Calculated properties

DFT (PBEsol) gives CaS [P63/mmc] (+0.5% uniaxial strain along [11-20]) an energy relative to the unstrained cell of 0.153 meV/atom and a uniaxial stress, positive in tension of 0.444 GPa.
PET-MAD-S 1.6+D3(BJ) (machine-learned potential) gives InBN2 [P-4m2] a lowest optical phonon at the zone centre (negative if imaginary) of 244.0 cm⁻¹.
DFT (PBEsol) gives zinc-blende GaSb [F-43m] (+0.8% biaxial strain in the (111) plane) a calculated band gap of 0.00 eV. Measurements on unstrained GaSb (zincblende, F-43m) find a band gap of 0.75 eV (300 K).
r2SCAN+rVV10 gives YCaSeS [R3m] (sheared by +1.2% between the [0001] and [1-100] axes) a calculated band gap of 0.00 eV.
r2SCAN+SOC predicts that ditantalum silicide (Ta2Si) [P-3m1] has a density of states within about 0.4 eV of the Fermi level of 0.364 states/eV per atom.
PET-OMat-S (machine-learned potential) gives Ag6InSb [P-6m2] a formation energy of -0.01 eV per atom.
B1WC gives Cs2HOCl [P21/m] a calculated band gap of 5.00 eV.
DFT (PBEsol) gives Sc2BiO2 [I4/mmm] a density of 6.568 g/cm³, a mean distance to the nearest neighbour of 2.326 Å, a lattice constant a of 3.634 Å, a lattice constant c of 12.67 Å and a mean distance from the Sc site to its 4 nearest neighbours of 2.064 Å.